crystal & space group & method & adsorption energy of N from the exchange-correlation functional chosen for this run [eV] \\
\hline
GaRh2La2 (1 1 -1) & C2/c, No. 15 & r2SCAN meta-GGA & -1.46 \\